First-principles data

We ran DFT (LDA) on CuAu-ordered GaAs₀.₅P₀.₅ (space group No. 115) and found that its formation energy referenced to the F4̄3m phases of GaP and GaAs is 7.675 meV atom⁻¹.